First-principles data

[r²SCAN] HgPb₄Te₅ (P3m1): ε_∞ = 18.56